compound & symmetry & system & functional & result \\
\hline
Sr2PtAl & R3m, #160 & +2% uniaxial strain along [11-20] & rev-vdW-DF2 & electronic density of states near the Fermi level (within about 0.2 eV) 0.810 states/eV per atom; average Fermi velocity 4.115 10⁵ m/s \\
TiMoS4 & R3m, #160 & on the lattice of ZrMoS4 & optB88-vdW & electronic density of states near the Fermi level (within about 0.2 eV) 0.453 states/eV per atom \\
ZrCu2Hg & Fm-3m, #225 & - & HSE06 & electronic density of states near the Fermi level (within about 0.2 eV) 0.264 states/eV per atom; average Fermi velocity 6.948 10⁵ m/s \\
BaMgGaSn2 & I-4m2, #119 & - & HSE06 & electronic density of states near the Fermi level (within about 0.2 eV) 0.431 states/eV per atom \\
ScPd2Mg2 & P-3m1, #164 & on the lattice of ScPd2In2 & HSE06 & electronic density of states near the Fermi level (within about 0.2 eV) 0.457 states/eV per atom \\
ScPdCuGe2 & I-4m2 & -3.6% biaxial strain in the (001) plane & HSE06 & electronic density of states near the Fermi level (within about 0.2 eV) 0.303 states/eV per atom; strain energy 20.31 meV atom⁻¹; avg. in-plane stress (+ = tension) -6.094 GPa \\
Ti4SbN2S & P-6m2, #187 & on the lattice of Ti4AsN2S & BEEF-vdW & electronic density of states near the Fermi level (within about 0.2 eV) 0.422 states/eV per atom \\
Ta4CP & C2/m & - & HISS & electronic density of states near the Fermi level (within about 0.2 eV) 0.320 states/eV per atom \\
C15 NbCo2 & Fd-3m, #227 & - & SCAN & electronic density of states near the Fermi level (within about 0.2 eV) 1.436 states/eV per atom \\
Ti4ZrN4 & I4/m, #87 & -4.5% biaxial strain in the (001) plane, other dimensions held & r²SCAN+SOC & electronic density of states near the Fermi level (within about 0.2 eV) 0.468 states/eV per atom \\
BaIn4Ge2Si & P4/mmm, #123 & on the lattice of BaMg4Ge2Si & HSE03 & electronic density of states near the Fermi level (within about 0.2 eV) 0.585 states/eV per atom \\
Sc3GeS2 & P-3m1, #164 & - & LDA & electronic density of states near the Fermi level (within about 0.2 eV) 0.412 states/eV per atom \\